Relaxed structures from a DFT study of SiMe3Cl adsorbed on fluorinated wurtzite ZnO(0001), with 5.6 bridging F per nm²

They can include metastable forms and reference structures, such as a clean host or a free molecule. Learned potentials proposed many of the starting structures, and made any amorphous part.

A slab (C3ClF6H15O48SiZn48), relaxed in r2SCAN+rVV10 with the first 54 atoms held:
122
Lattice="11.174 0 0 -5.587 9.677 0 0 0 32" pbc="T T F"
H 0.863 1.576 5
H 6.45 1.576 5
H 0.863 4.802 5
H 6.45 4.801 5
H 0.863 8.027 5
H 6.45 8.027 5
O 0.86 1.577 5.964
O 6.447 1.577 5.964
O 3.672 3.197 5.997
O 9.259 3.197 5.997
O 0.86 4.803 5.964
O 6.447 4.803 5.964
O -1.915 6.423 5.997
O 3.672 6.423 5.997
O 0.86 8.028 5.964
O 6.447 8.029 5.964
O -1.915 9.648 5.997
O 3.672 9.649 5.997
Zn 4.475 1.585 6.592
Zn 10.062 1.585 6.592
Zn 1.898 3.19 6.626
Zn 7.486 3.19 6.626
Zn -1.112 4.81 6.592
Zn 4.475 4.81 6.592
Zn -3.688 6.416 6.626
Zn 1.899 6.416 6.626
Zn -1.112 8.036 6.592
Zn 4.475 8.036 6.592
Zn -3.688 9.642 6.626
Zn 1.898 9.642 6.626
O 4.606 1.587 8.586
O 10.193 1.587 8.586
O 1.752 3.179 8.559
O 7.339 3.179 8.559
O -0.981 4.812 8.586
O 4.606 4.812 8.586
O 1.752 6.405 8.559
O 7.339 6.405 8.559
O -0.981 8.038 8.586
O 4.606 8.038 8.586
O -3.836 9.63 8.559
O 1.752 9.63 8.559
Zn 3.638 3.2 9.166
Zn 9.225 3.2 9.166
Zn -1.949 6.425 9.166
Zn 3.638 6.425 9.166
Zn -1.949 9.651 9.166
Zn 3.638 9.651 9.166
Zn 0.864 1.565 9.272
Zn 6.451 1.565 9.272
Zn 0.864 4.791 9.272
Zn 6.451 4.79 9.272
Zn 0.864 8.016 9.272
Zn 6.451 8.016 9.272
O 3.566 3.2 11.125
O 9.194 3.212 11.148
O -1.958 6.39 11.146
O 3.608 6.428 11.109
O 3.6 9.639 11.148
O -1.975 9.658 11.133
O 0.879 1.549 11.235
O 6.432 1.571 11.229
O 0.899 4.801 11.23
O 6.457 4.813 11.21
O 6.457 7.992 11.23
O 0.883 8.071 11.209
Zn 10.141 1.581 11.694
Zn 4.541 4.807 11.702
Zn -1.019 8.032 11.68
Zn 4.528 1.619 11.76
Zn -0.983 4.799 11.774
Zn 4.548 8.012 11.757
Zn 7.343 3.192 11.871
Zn 7.396 6.393 11.934
Zn 1.801 6.452 11.878
Zn -3.788 9.594 11.885
Zn 1.777 3.176 11.961
Zn 1.786 9.663 11.956
O 4.539 4.813 13.61
O -1.043 8.035 13.612
O 10.119 1.618 13.651
O 4.424 1.681 13.699
O 4.511 7.993 13.699
O 7.337 3.203 13.847
O -0.9 4.743 13.753
O 1.811 6.593 13.815
O 7.482 6.354 13.922
O -3.756 9.501 13.888
O 7.399 0.062 13.96
O 1.679 3.094 13.95
Zn 9.21 3.217 14.2
Zn 0.765 1.411 14.34
Zn -1.776 6.392 14.309
Zn 3.728 9.646 14.315
Zn -1.852 9.655 14.278
Zn 6.229 1.636 14.527
Zn 3.617 3.325 14.498
Zn 6.286 4.799 14.476
Zn 0.957 4.946 14.538
Zn 3.675 6.348 14.462
Zn 6.31 7.929 14.498
Zn 0.722 8.109 14.498
F 10.959 0.061 15.618
F -0.286 9.658 15.635
F 5.424 3.213 15.687
F 2.703 4.854 15.674
F 5.462 6.421 15.666
F -0.175 6.47 15.659
H 7.592 5.816 16.58
Cl -1.656 2.888 16.653
H -1.885 6.221 17.02
C -2.837 5.818 17.38
H 6.336 3.226 17.708
Si 8.578 4.146 18.133
H -3.221 6.497 18.148
C 7.005 3.286 18.57
H 7.19 2.277 18.942
H -0.404 4.626 19.149
H 6.49 3.849 19.355
C -1.337 4.176 19.492
H -1.121 3.171 19.859
H -1.712 4.77 20.33

A slab (C3ClF6H15O48SiZn48), relaxed in r2SCAN+rVV10 with the first 54 atoms held:
122
Lattice="11.174 0 0 -5.587 9.677 0 0 0 32" pbc="T T F"
H 0.863 1.576 5
H 6.45 1.576 5
H 0.863 4.802 5
H 6.45 4.801 5
H 0.863 8.027 5
H 6.45 8.027 5
O 0.86 1.577 5.964
O 6.447 1.577 5.964
O 3.672 3.197 5.997
O 9.259 3.197 5.997
O 0.86 4.803 5.964
O 6.447 4.803 5.964
O -1.915 6.423 5.997
O 3.672 6.423 5.997
O 0.86 8.028 5.964
O 6.447 8.029 5.964
O -1.915 9.648 5.997
O 3.672 9.649 5.997
Zn 4.475 1.585 6.592
Zn 10.062 1.585 6.592
Zn 1.898 3.19 6.626
Zn 7.486 3.19 6.626
Zn -1.112 4.81 6.592
Zn 4.475 4.81 6.592
Zn -3.688 6.416 6.626
Zn 1.899 6.416 6.626
Zn -1.112 8.036 6.592
Zn 4.475 8.036 6.592
Zn -3.688 9.642 6.626
Zn 1.898 9.642 6.626
O 4.606 1.587 8.586
O 10.193 1.587 8.586
O 1.752 3.179 8.559
O 7.339 3.179 8.559
O -0.981 4.812 8.586
O 4.606 4.812 8.586
O 1.752 6.405 8.559
O 7.339 6.405 8.559
O -0.981 8.038 8.586
O 4.606 8.038 8.586
O -3.836 9.63 8.559
O 1.752 9.63 8.559
Zn 3.638 3.2 9.166
Zn 9.225 3.2 9.166
Zn -1.949 6.425 9.166
Zn 3.638 6.425 9.166
Zn -1.949 9.651 9.166
Zn 3.638 9.651 9.166
Zn 0.864 1.565 9.272
Zn 6.451 1.565 9.272
Zn 0.864 4.791 9.272
Zn 6.451 4.79 9.272
Zn 0.864 8.016 9.272
Zn 6.451 8.016 9.272
O 3.59 3.202 11.132
O 9.173 3.196 11.125
O -2.001 6.416 11.128
O 3.595 6.413 11.132
O -2.004 9.64 11.129
O 3.588 9.65 11.129
O 0.883 1.577 11.235
O 6.467 1.566 11.225
O 0.883 4.799 11.231
O 6.474 4.804 11.224
O 0.882 8.019 11.23
O 6.473 8.031 11.227
Zn 4.552 1.58 11.673
Zn 10.14 1.589 11.694
Zn -1.033 4.806 11.693
Zn 4.57 4.806 11.709
Zn -1.034 8.026 11.688
Zn 4.558 8.034 11.675
Zn 7.365 3.187 11.937
Zn 1.789 6.41 11.944
Zn 1.781 9.633 11.941
Zn 1.786 3.189 11.951
Zn 7.368 6.415 11.952
Zn -3.807 9.64 11.954
O 4.519 1.574 13.603
O 10.102 1.605 13.628
O -1.051 4.805 13.626
O 4.574 4.803 13.645
O -1.061 8.021 13.621
O 4.53 8.046 13.605
O 7.367 3.163 13.919
O 1.824 6.407 13.947
O 7.386 6.437 13.943
O 1.796 9.62 13.945
O 1.813 3.196 13.961
O -3.79 9.652 13.965
Zn 3.731 3.194 14.303
Zn 9.274 3.217 14.326
Zn -1.875 6.412 14.323
Zn 3.737 6.421 14.294
Zn -1.872 9.639 14.297
Zn 3.71 9.653 14.289
Zn 0.686 1.589 14.525
Zn 6.277 1.565 14.488
Zn 0.703 4.807 14.522
Zn 0.696 8.015 14.522
Zn 6.274 8.034 14.526
Zn 6.318 4.798 14.598
F -0.237 6.431 15.639
F -0.294 9.65 15.64
F 5.285 9.665 15.646
F 5.274 3.144 15.676
F -0.263 3.18 15.668
F 5.277 6.474 15.654
H 9.044 1.593 16.432
Cl 8.086 4.84 16.594
H 7.255 1.405 16.655
C 8.21 1.635 17.138
H 8.388 0.838 17.868
Si 8.151 3.26 18.034
H 5.732 3.36 18.308
H -0.613 3.526 18.267
C 6.58 3.455 18.99
C -1.455 3.58 18.96
H -1.458 4.566 19.428
H 6.524 4.427 19.481
H -1.311 2.828 19.739
H 6.498 2.677 19.753

A slab (C3ClF6H15O48SiZn48), relaxed in r2SCAN+rVV10 with the first 54 atoms held:
122
Lattice="11.174 0 0 -5.587 9.677 0 0 0 32" pbc="T T F"
H 0.863 1.576 5
H 6.45 1.576 5
H 0.863 4.802 5
H 6.45 4.801 5
H 0.863 8.027 5
H 6.45 8.027 5
O 0.86 1.577 5.964
O 6.447 1.577 5.964
O 3.672 3.197 5.997
O 9.259 3.197 5.997
O 0.86 4.803 5.964
O 6.447 4.803 5.964
O -1.915 6.423 5.997
O 3.672 6.423 5.997
O 0.86 8.028 5.964
O 6.447 8.029 5.964
O -1.915 9.648 5.997
O 3.672 9.649 5.997
Zn 4.475 1.585 6.592
Zn 10.062 1.585 6.592
Zn 1.898 3.19 6.626
Zn 7.486 3.19 6.626
Zn -1.112 4.81 6.592
Zn 4.475 4.81 6.592
Zn -3.688 6.416 6.626
Zn 1.899 6.416 6.626
Zn -1.112 8.036 6.592
Zn 4.475 8.036 6.592
Zn -3.688 9.642 6.626
Zn 1.898 9.642 6.626
O 4.606 1.587 8.586
O 10.193 1.587 8.586
O 1.752 3.179 8.559
O 7.339 3.179 8.559
O -0.981 4.812 8.586
O 4.606 4.812 8.586
O 1.752 6.405 8.559
O 7.339 6.405 8.559
O -0.981 8.038 8.586
O 4.606 8.038 8.586
O -3.836 9.63 8.559
O 1.752 9.63 8.559
Zn 3.638 3.2 9.166
Zn 9.225 3.2 9.166
Zn -1.949 6.425 9.166
Zn 3.638 6.425 9.166
Zn -1.949 9.651 9.166
Zn 3.638 9.651 9.166
Zn 0.864 1.565 9.272
Zn 6.451 1.565 9.272
Zn 0.864 4.791 9.272
Zn 6.451 4.79 9.272
Zn 0.864 8.016 9.272
Zn 6.451 8.016 9.272
O 3.586 3.195 11.128
O 9.182 3.199 11.131
O -1.997 6.409 11.132
O 3.586 6.415 11.125
O -2.004 9.648 11.129
O 3.587 9.638 11.128
O 0.886 1.57 11.227
O 6.469 1.582 11.229
O 0.886 4.797 11.224
O 6.47 4.802 11.231
O 0.88 8.034 11.225
O 6.47 8.023 11.235
Zn 4.553 1.585 11.688
Zn 10.145 1.577 11.676
Zn -1.017 4.806 11.709
Zn 4.554 4.806 11.692
Zn -1.035 8.032 11.674
Zn 4.553 8.023 11.694
Zn 7.376 3.191 11.944
Zn 1.777 6.414 11.937
Zn 1.781 9.645 11.941
Zn 1.781 3.186 11.953
Zn 7.373 6.411 11.951
Zn -3.807 9.638 11.954
O 4.525 1.588 13.621
O 10.116 1.562 13.605
O -1.013 4.805 13.646
O 4.536 4.803 13.626
O -1.068 8.035 13.604
O 4.516 8.004 13.628
O 1.798 3.167 13.943
O 7.41 3.196 13.947
O 1.78 6.441 13.919
O 1.795 9.661 13.945
O 7.399 6.408 13.961
O -3.79 9.63 13.965
Zn 3.712 3.198 14.323
Zn 9.323 3.187 14.294
Zn -1.856 6.415 14.302
Zn 3.688 6.392 14.325
Zn -1.873 9.648 14.297
Zn 3.709 9.633 14.29
Zn 0.686 1.571 14.526
Zn 6.282 1.59 14.522
Zn 6.29 4.798 14.522
Zn 0.69 8.04 14.488
Zn 6.273 8.017 14.526
Zn 0.73 4.807 14.599
F 5.35 3.181 15.639
F -0.294 9.64 15.64
F 5.284 9.622 15.646
F -0.312 3.135 15.654
F 5.322 6.431 15.668
F -0.313 6.466 15.676
H 3.462 8.005 16.448
Cl 2.492 4.761 16.597
H 1.671 8.189 16.653
C 2.621 7.963 17.146
H 2.79 8.761 17.876
Si 2.558 6.337 18.041
H 4.968 6.062 18.273
H 0.139 6.237 18.318
C 4.126 6.011 18.967
C 0.988 6.14 18.998
H 4.119 5.026 19.435
H 0.934 5.167 19.486
H 4.272 6.763 19.746
H 0.908 6.916 19.764

A slab (C3ClF6H15O48SiZn48), relaxed in r2SCAN+rVV10 with the first 54 atoms held:
122
Lattice="11.174 0 0 -5.587 9.677 0 0 0 32" pbc="T T F"
H 0.863 1.576 5
H 6.45 1.576 5
H 0.863 4.802 5
H 6.45 4.801 5
H 0.863 8.027 5
H 6.45 8.027 5
O 0.86 1.577 5.964
O 6.447 1.577 5.964
O 3.672 3.197 5.997
O 9.259 3.197 5.997
O 0.86 4.803 5.964
O 6.447 4.803 5.964
O -1.915 6.423 5.997
O 3.672 6.423 5.997
O 0.86 8.028 5.964
O 6.447 8.029 5.964
O -1.915 9.648 5.997
O 3.672 9.649 5.997
Zn 4.475 1.585 6.592
Zn 10.062 1.585 6.592
Zn 1.898 3.19 6.626
Zn 7.486 3.19 6.626
Zn -1.112 4.81 6.592
Zn 4.475 4.81 6.592
Zn -3.688 6.416 6.626
Zn 1.899 6.416 6.626
Zn -1.112 8.036 6.592
Zn 4.475 8.036 6.592
Zn -3.688 9.642 6.626
Zn 1.898 9.642 6.626
O 4.606 1.587 8.586
O 10.193 1.587 8.586
O 1.752 3.179 8.559
O 7.339 3.179 8.559
O -0.981 4.812 8.586
O 4.606 4.812 8.586
O 1.752 6.405 8.559
O 7.339 6.405 8.559
O -0.981 8.038 8.586
O 4.606 8.038 8.586
O -3.836 9.63 8.559
O 1.752 9.63 8.559
Zn 3.638 3.2 9.166
Zn 9.225 3.2 9.166
Zn -1.949 6.425 9.166
Zn 3.638 6.425 9.166
Zn -1.949 9.651 9.166
Zn 3.638 9.651 9.166
Zn 0.864 1.565 9.272
Zn 6.451 1.565 9.272
Zn 0.864 4.791 9.272
Zn 6.451 4.79 9.272
Zn 0.864 8.016 9.272
Zn 6.451 8.016 9.272
O 3.568 3.201 11.125
O 9.191 3.209 11.149
O -1.963 6.389 11.146
O 3.604 6.421 11.11
O 3.597 9.638 11.146
O -1.974 9.66 11.131
O 0.88 1.549 11.233
O 6.434 1.577 11.231
O 0.899 4.802 11.23
O 6.458 4.812 11.213
O 6.457 7.99 11.229
O 0.885 8.069 11.209
Zn 10.141 1.578 11.688
Zn 4.543 4.806 11.712
Zn -1.019 8.032 11.671
Zn 4.545 8.009 11.747
Zn 4.529 1.619 11.761
Zn -0.984 4.797 11.765
Zn 7.343 3.195 11.887
Zn 7.392 6.393 11.94
Zn 1.8 6.452 11.887
Zn -3.787 9.592 11.881
Zn 1.779 3.176 11.959
Zn 1.783 9.665 11.954
O 10.124 1.605 13.645
O 4.542 4.809 13.622
O -1.042 8.034 13.601
O 4.426 1.678 13.7
O -0.901 4.737 13.742
O 4.499 7.986 13.684
O 1.796 6.59 13.83
O 1.682 3.089 13.946
O 7.348 3.21 13.87
O 7.476 6.362 13.932
O -3.753 9.498 13.881
O 7.394 0.067 13.958
Zn 9.224 3.206 14.201
Zn 0.77 1.405 14.331
Zn -1.78 6.391 14.291
Zn 3.723 9.635 14.301
Zn -1.852 9.652 14.272
Zn 6.228 1.641 14.533
Zn 3.618 3.32 14.506
Zn 6.287 4.809 14.504
Zn 0.947 4.933 14.538
Zn 3.666 6.344 14.465
Zn 6.293 7.936 14.504
Zn 0.713 8.113 14.495
F 10.967 0.021 15.603
F -0.288 9.639 15.633
F 5.415 3.196 15.698
F 2.682 4.845 15.68
F 5.426 6.438 15.663
F -0.242 6.455 15.668
H -3.089 5.684 16.476
Cl -1.362 2.809 16.621
H 6.914 4.445 17.009
C 7.722 5.109 17.333
H -0.27 5.758 17.8
H 7.282 5.83 18.027
Si -2.09 4.151 18.136
C -0.629 5.16 18.64
H 0.186 4.529 18.997
H 7.642 2.39 19.084
H -0.913 5.839 19.45
C 8.455 3.014 19.458
H 9.245 2.363 19.835
H 8.071 3.601 20.297

A slab (C3ClF6H15O48SiZn48), relaxed in r2SCAN+rVV10 with the first 54 atoms held:
122
Lattice="11.174 0 0 -5.587 9.677 0 0 0 32" pbc="T T F"
H 0.863 1.576 5
H 6.45 1.576 5
H 0.863 4.802 5
H 6.45 4.801 5
H 0.863 8.027 5
H 6.45 8.027 5
O 0.86 1.577 5.964
O 6.447 1.577 5.964
O 3.672 3.197 5.997
O 9.259 3.197 5.997
O 0.86 4.803 5.964
O 6.447 4.803 5.964
O -1.915 6.423 5.997
O 3.672 6.423 5.997
O 0.86 8.028 5.964
O 6.447 8.029 5.964
O -1.915 9.648 5.997
O 3.672 9.649 5.997
Zn 4.475 1.585 6.592
Zn 10.062 1.585 6.592
Zn 1.898 3.19 6.626
Zn 7.486 3.19 6.626
Zn -1.112 4.81 6.592
Zn 4.475 4.81 6.592
Zn -3.688 6.416 6.626
Zn 1.899 6.416 6.626
Zn -1.112 8.036 6.592
Zn 4.475 8.036 6.592
Zn -3.688 9.642 6.626
Zn 1.898 9.642 6.626
O 4.606 1.587 8.586
O 10.193 1.587 8.586
O 1.752 3.179 8.559
O 7.339 3.179 8.559
O -0.981 4.812 8.586
O 4.606 4.812 8.586
O 1.752 6.405 8.559
O 7.339 6.405 8.559
O -0.981 8.038 8.586
O 4.606 8.038 8.586
O -3.836 9.63 8.559
O 1.752 9.63 8.559
Zn 3.638 3.2 9.166
Zn 9.225 3.2 9.166
Zn -1.949 6.425 9.166
Zn 3.638 6.425 9.166
Zn -1.949 9.651 9.166
Zn 3.638 9.651 9.166
Zn 0.864 1.565 9.272
Zn 6.451 1.565 9.272
Zn 0.864 4.791 9.272
Zn 6.451 4.79 9.272
Zn 0.864 8.016 9.272
Zn 6.451 8.016 9.272
O 3.59 3.183 11.13
O 9.176 3.186 11.129
O -1.998 6.431 11.132
O 3.584 6.413 11.126
O -1.998 9.646 11.133
O 3.589 9.652 11.128
O 0.887 1.577 11.224
O 6.463 1.579 11.234
O 0.885 4.801 11.224
O 6.474 4.801 11.23
O 0.88 8.025 11.233
O 6.468 8.016 11.224
Zn 4.552 1.576 11.716
Zn 10.155 1.581 11.701
Zn -1.031 4.808 11.668
Zn 4.556 4.799 11.681
Zn -1.031 8.04 11.711
Zn 4.553 8.03 11.67
Zn 7.373 3.189 11.944
Zn 1.781 6.41 11.943
Zn -3.813 9.635 11.936
Zn 1.782 9.642 11.939
Zn 1.784 3.189 11.95
Zn 7.372 6.412 11.953
O 10.153 1.578 13.635
O -1.064 4.809 13.592
O 4.527 4.796 13.609
O 4.518 8.025 13.596
O 4.537 1.562 13.659
O -1.046 8.057 13.654
O 1.803 3.212 13.939
O -3.813 9.611 13.923
O 1.798 9.648 13.936
O 7.402 3.196 13.954
O 1.803 6.411 13.953
O 7.393 6.407 13.96
Zn 3.707 3.189 14.332
Zn 9.319 3.192 14.293
Zn -1.865 6.418 14.302
Zn 3.718 6.411 14.285
Zn -1.923 9.65 14.335
Zn 3.715 9.645 14.284
Zn 6.313 1.617 14.526
Zn 0.679 4.791 14.531
Zn 6.272 4.811 14.536
Zn 0.727 7.996 14.528
Zn 6.266 8.019 14.516
Zn 0.731 1.583 14.581
F 5.302 3.27 15.648
F -0.299 6.343 15.639
F 5.29 6.438 15.637
F -0.314 3.224 15.653
F 5.246 9.595 15.653
Cl -0.237 9.634 16.191
F 2.114 1.509 16.323
H -4.457 8.342 17.214
H -2.668 8.439 17.181
C -3.573 8.746 17.713
H -0.542 1.057 17.817
Si 1.904 0.917 17.864
H 0.165 2.592 18.334
H 4.263 1.382 18.417
C 0.245 1.507 18.423
H -3.525 8.286 18.704
C 3.293 1.663 18.831
H 3.226 2.753 18.827
H 0.078 1.235 19.468
H 3.258 1.331 19.871
